Simulation summary

Crystal	System	Functional	Result	experiment
B1 indium mononitride	3 GPa	GGA-PBEsol	computed bandgap energy 0.15 eV	InN (P63mc) at ambient pressure: band gap 0.7 eV (300 K, direct)
niobium(IV) sulfide	2D sheet	r²SCAN	density of states N(E) averaged over approximately EF ± 0.2 eV 0.601 states/eV per atom	-